Calculated properties

1. beta-brass (CuZn), (110)-oriented surface: DFT-r2SCAN work function Φ 4.78 eV
2. monoclinic Ga16Sn7OsO32 [Cm]: DFT-r2SCAN atomic volume 14.7 A^3/atom
3. tetragonal ZrPdCu [P4/nmm]: r2SCAN+rVV10 atomic volume 16.2 A^3/atom
4. hexagonal SrGa2 [P6/mmm]: DFT-r2SCAN compression modulus 48 GPa
5. MgZn3Se4 [P-43m], Na on Mg's site: the study of a defect (r2SCAN, against HSE06's band edges, with one trapped carrier's self-interaction removed) ΔEf of the defect at midgap under optimal growth conditions for its formation 0.58 eV
6. tetragonal Ba6Sb3O2 [I4/mmm]: r2SCAN+rVV10 heat of formation -1.84 eV/atom
7. orthorhombic Mg2Rh3P3(001) surface [Immm], sites: 1: RPA, on RPBE's structures ΔE_ads of CO at the RPA level -0.34 eV
8. Fe3Zn4 [P63/m]: DFT-r2SCAN magnetic moment 1.11 μ_B/atom
9. Cu2ZnGeTe4 [I-42m]: r2SCAN+rVV10 density 6.01 g/cm3, formation energy ΔEcp relative to the most competing phases 14 meV/atom, cohesive energy (E_coh) 3.21 eV/atom, D(EF) 0.04 per eV per atom; vs measured: density = 6.067 g/cm³ (stannite, 300 K, X-ray)
10. hexagonal La3AgSnS7(10-12) surface [P63]: DFT-r2SCAN specific surface energy 0.65 J m⁻²
11. rhombohedral Ti3Ga2C2(0001) surface [R-3m]: DFT-r2SCAN (remark: on (0001), next to Ga) r2SCAN activation energy for H2 dissociation from the gas phase 0.83 eV, r2SCAN transition-state energy for H2 dissociation 0.83 eV, final-state energy for H2 dissociation onto adjacent sites (r2SCAN) -0.41 eV
12. tetragonal BiGa15Te8Se32(110) surface [I-4]: DFT-r2SCAN (remark: may be polar) specific surface energy 0.40 J m⁻²